Calculated properties

crystal  space group  case  method  remark  result
Si(110), with one H on each top Si atom  -  etch step (*Si)(*SiH)2Si• + NF3(g) → (*Si)(*SiH)2SiF + NF2(g) (the dangling bond taking F from NF3), 1.25 nm² cell  transition-state theory on rev-vdW-DF2//r2SCAN+rVV10  r2SCAN+rVV10 missed its lab check on barriers; semilocal DFT tends to lower or remove radicals' barriers  common logarithm of the rate in s⁻¹ per empty site for crossing the barrier from the gas at 1 Torr and 25 °C 4.5; common logarithm of the rate in s⁻¹ per empty site for crossing the barrier from the gas at 1 Torr and 250 °C 3.9; common logarithm of the rate in s⁻¹ per empty site for crossing the barrier from the gas at 1 Torr and 600 °C 3.9
molecular H2 at an interstitial site in a-In2O3  -  mean over sites beside voids  HSE  a learned potential made the glass; not checked against measurements  lowest single-hop migration barrier of H2 in charge state 0 0.69 eV
γ-indium(II) selenide  R3m  point defect C_i, with the pure elements as reservoirs  rev-vdW-DF2 with HSE06 band edges  a lower state may be missing; not checked against measurements  ground-state defect charge for E_F − E_V = E_g/2 -1 e
aluminum (110) (clean starting surface, added chlorine coverage 8.9 nm⁻²)  -  recoil ejection of AlCl2 from the surface, kick along the outward normal to the group AlCl2 as a whole, which has 2 Al-Cl bonds to the surface and whose Al lies 1.66 Å below the highest atom, 0.90 nm² cell at 0 K, one trajectory after a recoil of 3.123 eV, the departing fragment being the kicked atoms with any ligands that hung on them, less any that have broken away  r2SCAN molecular dynamics  may be off, as the trajectory didn't conserve energy well  E_⊥ of the departing fragment at 22.67 fs 2.60 eV; E_⊥ of the departing fragment at 45.73 fs 1.64 eV; E_⊥ of the departing fragment at 80.79 fs 0.65 eV; E_⊥ of the departing fragment at 131.44 fs 0.50 eV; E_⊥ of the departing fragment at 174.29 fs 0.86 eV; E_⊥ of the departing fragment at 213.25 fs 0.89 eV